{"compound": "Zn4TeSSe2", "space_group": "Cm", "system": "+2.4% uniaxial strain along [010], other dimensions held", "method": "PBEsol", "strain energy [meV atom⁻¹]": 3.285, "axial stress under uniaxial loading (tensile positive) [GPa]": 2.296}
{"compound": "Hg2Mg5S4Se3", "space_group": "R3m, #160", "system": "+4.5% (11-20) biaxial strain", "method": "PET-MAD-S 1.6+D3(BJ) (machine-learned potential)", "strain energy [meV atom⁻¹]": 25.36, "average in-plane stress (tensile positive) [GPa]": 3.740}